Simulation summary

A lutetium substitutional on hafnium (Lu_Hf) in ferroelectric orthorhombic hafnium(IV) oxide (charge +1, spin 1, about C1 symmetry, nucleus: Hf with 7 O at 2.02 to 2.18 Å, 3.13 Å from the atom with the most spin) was studied in HSE06 (remark: a lower, rearranged state exists; the electron may be partly the host's own), where its integrated spin magnetization in the atom's Voronoi volume equals -0.025 electrons, its net s-electron spin within the atom's projector augmented-wave sphere equals -0.001 electrons, its p-projected spin magnetization within the atom's PAW sphere equals -0.001 electrons and its d-orbital spin population in the atom's PAW sphere equals -0.024 electrons.
Within HSE06, a selenium–selenium defect pair (Se_Si–Se_Si) in Si (elemental silicon) (charge +1, spin 1/2, about D3d symmetry, nucleus: Si with 4 Si at 2.35 to 2.36 Å, 3.86 Å from the atom with the most spin, mean of 6 alike) (remark: probably depends on the cell's size; sensitive to the k-mesh; the isotropic part lacks core polarization) is found to have a smallest-magnitude principal value of the ²⁹Si hyperfine tensor of -13.9 MHz, an intermediate-magnitude principal value of the ²⁹Si hyperfine tensor of -14.0 MHz and a ²⁹Si A-tensor eigenvalue of greatest magnitude of -15.3 MHz.
Hf adatom on a free-standing GaSe monolayer containing a single top-layer Se vacancy was studied in HSE06+rVV10 on r²SCAN+rVV10 geometries (remark: not checked against measurements; the highest hop lies on one face, not in the crossing; assumes that the spin changes freely; leaving the opening costs more; a lower state that displaces an atom of the sheet isn't counted), where its barrier to cross the sheet from its most stable binding site equals 2.56 eV.
A Zn atom (bonded to 3 O and 1 H; to 4 O without the defect; 1.69 Å from the defect) at an O vacancy holding two H (charge +2; as one H on metal and a hydroxyl; the missing O was bonded to 4 Zn; nearest metals Zn at 1.9 Å, Zn at 2.0 Å, Zn at 2.2 Å, Zn at 2.4 Å and Zn at 2.7 Å) in indium zinc oxide (amorphous, 1 In per 5 Zn) was studied in HSE06 on r²SCAN geometries (remark: such values missed their lab check; a learned potential made the glass), where its QCC C_Q for Zn-67 equals 9.0 MHz.
Within transition-state theory on r²SCAN+rVV10, the reaction Hf-O + CH3OH → Hf-OCH3 + H-O of one molecule with one Hf-O bond in a-HfSiO4 (attack at the Hf of one HfO6 unit, on a typical 2.11 Å bond whose leaving O is linked to 1 Si and 2 Hf at 92° and 135° to it) (remark: not checked against measurements; a learned potential made the glass; other bonds change too; the search is unsure in glasses with a metal; the attacked bond doesn't fully break; no tunnelling or back reaction) is found to have a common logarithm of the rate constant in s⁻¹ at T = 400 °C, given a molecule neighboring the bond of 5.4, a base-10 logarithm of the per-bond reaction rate in s⁻¹ under equilibrium with the gas phase (p = 1 bar, T = 400 °C) of -8.0, a common logarithm of the rate constant in s⁻¹ at T = 900 °C, given a molecule neighboring the bond of 8.8 and a base-10 logarithm of the per-bond reaction rate in s⁻¹ under equilibrium with the gas phase (p = 1 bar, T = 900 °C) of -3.1.
In2O3 (diindium trioxide) (Ia-3) (bixbyite, tensile strain along [111] with the remaining stresses zero) was studied in r2SCAN, where its transverse strain ε_[2-1-1] under an applied tensile strain of 1% equals -0.3 %, its transverse strain ε_[2-1-1] under an applied tensile strain of 2.5% equals -0.8 %, its transverse strain ε_[2-1-1] under an applied tensile strain of 5% equals -1.5 %, its transverse strain ε_[2-1-1] under an applied tensile strain of 7.5% equals -2.2 %, its transverse strain ε_[2-1-1] under an applied tensile strain of 10% equals -2.7 % and its transverse strain ε_[2-1-1] under an applied tensile strain of 12.5% equals -3.2 %.
Within r²SCAN+rVV10, the band of the bend of CH bonded to two C and Ru (mixed with the C-C stretch of CH bonded to two C and Ru; the 4th highest in wavenumber of 6 such; one mode per cell) at the reacting site before the step C5H5* → C5H4* + H* (earlier: Cp is adsorbed alone) on Ru(0001) with no preadsorbed species (in-plane cell area of 1.0 nm²) is found to have a contribution of the assigned motion to the band of 44 %.
Within r2SCAN, a vanadium substitutional on zinc in ZnO (zinc monoxide) (total magnetic moment 1 μB for q = +2 and 2 μB for q = +1) (remark: such values missed their lab check) is found to have a ΔE_rel at q = +2, initial geometry q = +1 of 0.92 eV, a dimensionless Huang–Rhys coupling constant S for the defect relaxing in charge state +2 from its charge +1 geometry of 17, an accepting-mode phonon energy ħΩ for charge state +2, along the +2/+1 configuration coordinate of 52 meV and an accepting-mode phonon energy ħΩ for charge state +1, along the +2/+1 configuration coordinate of 51 meV.